When monoclinic KSmSiSe4 [No. 4] is calculated with r²SCAN+rVV10, the b-axis hole mass m$_{h}$,b is 0.33 m_0, the valence-band hole effective mass at an angle of 4° to the reciprocal axis a* is 5.2 m_0 and the m$_{h}$* (4° from c) is 10 m_0.
We ran DFT (r2SCAN) on GaHf$_{2}$N [R-3m, rhombohedral] and found that its ΔE$_{f}$ is -1.16 eV/atom.
We ran DFT (r2SCAN) on O$_{12}$Rb$_{2}$TcU$_{3}$ [R-3m, rhombohedral] and found that its energy above the convex hull is 43 meV/atom, its E$_{coh}$ is 6.07 eV/atom, its density is 6.05 g/cm³ and its formation enthalpy with spin-orbit coupling is -2.882 eV/atom.
When As$_{3}$FLa$_{4}$ [Cmmm, orthorhombic] is calculated with r²SCAN+rVV10, the F-site V$_{zz}$ is 0.55 ×10²¹ V/m² and the quadrupole asymmetry parameter for fluorine is 0.36.